Calculated properties

According to PBEsol, KCuH$_{2}$ (110) [#12] (12.5 Å thick) has an E$_{vac}$ − E$_{VBM}$ of 3.21 eV. According to PBEsol, a (100)-cut slab of Ba$_{2}$In$_{3}$Bi$_{2}$ (thickness ≈ 12 Å, indices referred to the ordered cell) has a unit-cell parameter a of 5.276 Å, a b-axis length of 7.550 Å, an average nearest-neighbor distance of 3.167 Å and a thickness t measured between outermost atomic centres of 9.580 Å. According to MACE-MPA-0 (machine-learned potential), MnCo$_{3}$Fe$_{6}$Ni$_{6}$ [#107] has a polycrystalline transverse sound velocity of 2.911 km/s and a θ$_{D}$^el of 430.0 K. At the HSE06 level, antimony on the silver site in silver(I) carbonate (Ag$_{2}$CO$_{3}$) [#11] (1/12 substitution) shows a computed largest spacing between adjacent energy levels near the Fermi level of 1.521 eV and a computed gap between the highest occupied and lowest unoccupied levels of 1.521 eV. As measured, undoped Ag2CO3 (monoclinic, P21/m) has a band gap of 2.5 eV.